First-principles data

We ran band alignment (HSE06, as a correction to r2SCAN) on the (001) surface plane of VInO₄-I (against: SiC) (remark: from the mean of two faces 0.8 eV apart) and found that its barrier for electrons from cubic SiC by HSE06 is 0.14 eV, its barrier for holes from cubic SiC by HSE06 is 2.31 eV and its limiting barrier from cubic SiC by HSE06 is 0.14 eV. When the (021) surface plane of M-TaYO₄ [C2/c] (against: SiC) is calculated with band alignment (HSE06, as a correction to r2SCAN), the barrier for electrons from cubic SiC by HSE06 is 2.16 eV, the barrier for holes from cubic SiC by HSE06 is 1.32 eV and the limiting barrier from cubic SiC by HSE06 is 1.32 eV.